alpha-YSF in #129, (100) surface, film thickness 20.5 Å / r²SCAN+D3(BJ)+SOC (remark: doubtful: it includes the strain energy of another functional's geometry) / surface energy γ: 1.1 J m⁻²
Co4Pd2Ni in #160 / GGA-PBEsol / net spin moment: 1.2 μB per atom
TaPd3 in P63/mmc, (10-10) surface, 14.2 Å film / r²SCAN+SOC / surface energy γ: 1.8 J m⁻²
Al5As2Sb3 in Cm / OFR2 (remark: doubtful) / m_e*: 0.40 m₀
Cs2BiF6 in #164, (10-10) surface, film thickness 16.8 Å / r²SCAN+SOC (remark: doubtful: the average over energy may be far from the value at the Fermi level itself, and can even change the other way) / mean density of states in a window of roughly ±0.2 eV centred on E_F: 0.565 states/eV per atom
rhombohedral LaGaO3 in #167, Ti incorporated on the Ga sublattice, 25% Ti doping / GGA-PBEsol / M_tot per cell: 1 μ_B / highest spin moment of any atom: 0.580 μ_B
Y6Ga2Al in #189, neutral missing Y atom (12-fold site), cell size N_atoms = 27 / r²SCAN / mean radial displacement of the defect's first coordination shell (positive outward): -0.318 Å / maximum host-atom displacement: 2.594 Å
TiSiC2 in #160 / GGA-PBEsol (remark: doubtful) / static dielectric constant: 21
Tl2PdClBr3 in Amm2, neutral Tl vacancy, 28-atom cell / r²SCAN / mean radial displacement of the defect's first coordination shell (positive outward): 0.065 Å / maximum host-atom displacement: 0.169 Å
monoclinic Pt3Si, Fe incorporated on the Pt sublattice (site 1 of 3), 16.7% Fe doping / GGA-PBEsol / unit cell dimension a: 7.851 Å / b: 7.512 Å / lattice parameter c: 5.456 Å / average distance from the impurity site to the 2 nearest atoms: 2.325 Å / per-atom volume change ΔV/V_0: -4.359 %
Ti2RhNiSb2 in #160 / PET-OMat-S (machine-learned potential) / wavenumber of the lowest-lying optical phonon at the Brillouin zone centre (negative if imaginary): 89.73 1/cm
ordered Cd0.75Zn0.25Se0.75Te0.25 in #6, neutral missing Se atom (site 1 of 3), 32-atom supercell, elemental reference states / r²SCAN+D3(BJ)-ATM / formation enthalpy: 3.1 eV
Cr4AlGeC2 in #187 / SevenNet-l3i5 (machine-learned potential) / formation energy per atom: -0.2 eV per atom
LaCdInGaAl4 in #99 / BEEF-vdW / computed band-gap energy: 0.0 eV
RhAl3 in #136, Ir incorporated on the Rh sublattice, 1 out of 8 / AM05 (remark: doubtful: it includes the strain energy of another functional's geometry) / substitution energy E_sub: 0.1 eV
Ag2CrO2, (10-10) film, around 10 angstroms thick, outermost silver swapped out for copper / GGA-PBEsol / mean density of states in a window of roughly ±0.2 eV centred on E_F: 0.350 states/eV per atom / DOS spin polarization near E_F: 69.94 % / highest spin moment of any atom: 2.361 μ_B